Calculated properties

Q: What does r2SCAN+rVV10 give for Pt3 S2 Se4 [Cm, monoclinic] (remark: doubtful: it includes the strain energy of another functional's geometry)?
A: The energy measured from that of the C2/m ordering with an unlike-pair fraction of 50% is 1.695 meV per atom.

Q: What does PBEsol give for N3 Sc2 Y1 [P-3m1, trigonal]?
A: The energy measured from that of the C2/m ordering with an unlike-pair fraction of 50% is -12.69 meV per atom.